Calculated properties

amorphous InGaZnO4 of low density (5.53 g/cm³), In atom (bonded to 5 O; to 6 O without the defect; 2.52 Å from the defect) at an O vacancy (charge +2; the missing O was bonded to 2 In, 1 Ga and 1 Zn; nearest metals Zn at 2.2 Å, In at 2.5 Å, In at 2.6 Å, Ga at 3.0 Å and Ga at 3.3 Å) by HSE06 on r²SCAN geometries (remark: such values missed their lab check, which had only other elements; a learned potential made the glass; includes a lasting rearrangement of the glass) -> nuclear quadrupole interaction constant C_Q(¹¹⁵In) 197 MHz